formula  space group  case  functional  remark  result
TlInSe  #12  (100) surface plane, t_film = 21.6 Å  TM  -  DOS within ~0.2 eV of EF 0.145 states/eV per atom
VPt  #123  -  DFT-r2SCAN  -  DOS within ~0.2 eV of EF 0.616 states/eV per atom; Fermi velocity averaged over the Fermi surface 4.973 10⁵ m/s
Mg5Ni  #123  (101) surface plane, t_film = 9.0 Å  DFT (LDA)  doubtful  DOS within ~0.2 eV of EF 0.487 states/eV per atom
Pd2AuBi  -  (110)-cut slab, t ≈ 9 Å, outermost Au atoms replaced with Ag  DFT-PBEsol  doubtful  DOS within ~0.2 eV of EF 0.459 states/eV per atom